{"formula": "MoZrS4", "sg": "Pmmn", "xc": "DFT-LDA", "volume per atom [A^3/atom]": 18}
{"formula": "ScY2NaS4", "sg": "C2/m", "case": "(0 1 0) surface plane, film thickness 5.8 Å", "xc": "DFT (r2SCAN)", "work function Φ [eV]": 2.6}